{"formula": "SbAsTeSe2", "sg": "P21/c", "xc": "HSE06+D3", "calculated least direct gap [eV]": 1.28, "calculated band gap with spin-orbit coupling [eV]": 0.97, "density [g/cm³]": 6.09, "energy above competing phases [meV/atom]": 33}
{"formula": "GeSi2", "sg": "P-6m2", "xc": "HSE06", "calculated least direct gap [eV]": 1.02, "calculated band gap with spin-orbit coupling [eV]": 0.50}
{"formula": "Mg2In2O5", "sg": "Pbam", "case": "(010) surface", "xc": "r2SCAN", "surface energy [J/m²]": 1.60}
{"formula": "La2Pt4In3", "sg": "Cmce", "case": "neutral missing In atom (v_In)", "xc": "r2SCAN", "change of the net moment by a vacancy [μB]": 0.00}
{"formula": "K2BaO2", "sg": "P-3m1", "xc": "r²SCAN+rVV10", "volume [Å³ per atom]": 20.7}
{"formula": "HfTi3O8", "sg": "P-1", "case": "(120) surface", "xc": "r²SCAN+rVV10", "surface energy [J/m²]": 1.00}
{"formula": "Mg3W4Se8Br6", "sg": "P312", "xc": "r²SCAN+rVV10", "calculated least direct gap [eV]": 1.69}
{"formula": "YMg5Ge", "sg": "I4/mmm", "xc": "r2SCAN", "net magnetic moment [μB per atom]": 0.00}